Calculated properties

Rb2GeSe3 (C2/m), -1.6% uniaxial strain along [001] by LDA → harmonic mean of the directional hole effective masses 1.338 m_e
ordered Mg0.25Zn0.75O (Amm2), +2% uniaxial deformation along [100] by PBE → harmonic mean of the directional hole effective masses 0.755 m_e
O6Si2Sn (C2), +1.2% (100) biaxial strain by PBEsol (remark: doubtful) → harmonic mean of the directional hole effective masses 3.247 m_e
Al5B3N8 (Cm) by PBEsol → harmonic mean of the directional hole effective masses 0.885 m_e